CuAu-ordered Ga0.5Al0.5As, Ti substitutional on Al, ordered compound, μi set to the pure elements by rev-vdW-DF2 with HSE06 band edges (remark: not checked against measurements) -> formation energy with Fermi level in mid gap 1.07 eV, most stable charge with Fermi level in mid gap 0.00 e